Simulation summary

Calculations on Pb replacing Sb (PbSb) (site 1 of 2) in Sc8SnSb5 (scandium tin antimonide) (I-4) (1 out of 10) with HISS (remark: doubtful: the cells may differ in a second way, such as a distortion that only some of them made, so their differences needn't come from the stated change) yield a mean density of states in a window of roughly ±0.4 eV centred on EF of 0.723 states/eV per atom.
With DFT-PBEsol, we obtain for Zn substituting for Mg (10-fold site) in Mg4AuSn (R-3m) (1 in 16) a mean density of states in a window of roughly ±0.4 eV centred on EF of 0.372 states/eV per atom.